Calculated properties

Crystal & Symmetry & Case & Method & Computed smallest direct gap [eV] \\
\hline
Cd2Hg2STe3 & R3m & (11-20) surface, 4.5 Å film & HSE06 & 2.296 \\
orthorhombic ordered Hg$_{0.5}$Zn$_{0.5}$Te & Pmn2$_1$, orthorhombic & (100) slab, 8.9 Å slab & HSE06 & 1.817 \\